Calculated properties

formula; case; theory; remark; R(C-H) in the transition-state geometry, new bond [Å]; TS bond length r(Mg–C), shortest of 5 bonds broken in the reaction [Å]; TS bond length r(Mg–C), longest of 5 bonds broken in the reaction [Å]; R(N-H) in the transition-state geometry, bond broken [Å]; lower bound on the imaginary mode frequency at the first-order saddle point [1/cm]
H-precovered InN(0001̄); "reaction Mg(C5H5)2(g) + H* → MgC5H5* + C5H6(g) (exchange with a surface group; the molecule's C atom bonds to the surface group's H atom, and the rest of the molecule stays on the surface) at a surface N atom, three out of four top-layer atoms carry H, 1.30 nm² simulation cell"; r2SCAN+rVV10; the saddle may be that of another motion; 1.12; 2.49; 4.22; 2.08; 60